Simulation summary

formula & space group & case & theory & remark & result \\
\hline
alpha-quartz silicon(IV) oxide & No. 154 & Ag substituting for Si & DFT-HSE06 & - & nearest-neighbour distance d_NN of Ag (neighbour: O), charge -2 1.99 angstrom; Ag dopant offset from the lattice site at q = -2 0.68 angstrom; nearest-neighbour distance d_NN of Ag (neighbour: O), charge -3 2.10 angstrom; Ag dopant offset from the lattice site at q = -3 0.83 angstrom \\
reactant complex of the gas-phase ligand exchange Cu(acac)2 + SiH3N(CH3)2 → Cu(N(CH3)2)(acac) + SiH3OC(CH3)(CHC(CH3)(O)) & - & doublet; acac: acetylacetonate & r2SCAN-D4//ωB97X-D3(BJ) & not checked against measurements & H − H(separated reactants) at 298 K -43.0 kJ/mol \\